Q: What does r2SCAN on HSE06 geometries give for an interstitial W atom in diamond cubic Si (Fd-3m) (charge +1, spin 1/2, about C3v symmetry, nucleus: Si with 4 Si at 2.36 to 2.47 Å and 1 W at 2.73 Å, 2.73 Å from the atom with the most spin, mean of 3 alike) (remark: sensitive to the k-mesh; the isotropic part lacks core polarization)?
A: The ²⁹Si isotropic hyperfine coupling constant is -14.6 MHz and the axial spin-dipolar term b of the ²⁹Si A-tensor (A∥ = a_iso + 2b) is -9.01 MHz.